First-principles data

When a (100)-oriented SrCa2Cu9 surface in C2/m, no. 12 (12.6 Å thick film) is calculated with PET-MAD-S 1.6 (machine-learned potential), the surface energy is 1.03 J/m².

We ran MS-B86bl on a (001)-oriented ZrTi4 surface in I4/m, no. 87 (8.3 Å thick film) (remark: doubtful: it includes the strain energy of another functional's geometry) and found that its surface energy is 1.69 J/m².

We ran GGA-PBEsol on a (001)-oriented NaCl-type neptunium monoantimonide surface (9.2 Å thick film) and found that its surface energy is 0.84 J/m².

When the (110) surface of CaYPt2 in Fm-3m (4.9 Å film) is calculated with GGA-PBEsol, the surface energy is 0.94 J/m².